| compound | case | functional | remark | lg of the hydroxylated Si/SiOCH uptake rate ratio at 150 °C |
|---|---|---|---|---|
| Si(100)-(2×1), with one OH and one H on each dimer, and every OH on the same side of the row versus methylated amorphous SiO2 (a model of SiOCH), with 2.8 Si-CH3 and 1.4 OH per nm² | initial uptake of tricarbonyl(2,3-dimethylbutadiene)ruthenium with no inhibitor, precursor at 10 Pa | transition-state theory on HSE06-D3(BJ)//r2SCAN+rVV10 (no better than guessing on published processes) | r2SCAN+rVV10 missed its lab check on sticking probabilities; first steps on ideal surfaces, not a film's selectivity; one patch of a glass that a learned potential made; the slab may have a lower form; this approach missed its lab check on selectivity; uptake on SiOCH may be too low | -1.6 |